Simulation summary

Calculations on an O atom (bonded to 2 Si at 1.62 Å with an angle of 148°; 2.5 Å from the defect's centre; 1.0 Å into the amorphous SiO2 from the interface) at interstitial H (charge +1; 0.7 Å into the Si from the interface) in a stack of SiO2-covered Si(111) with HSE06 ΔSCF (remark: atoms' shifts narrowly missed their lab check; one small model of the interface) yield an EB(O 1s, with defect) − EB(O 1s, same atom without defect) of 0.82 eV.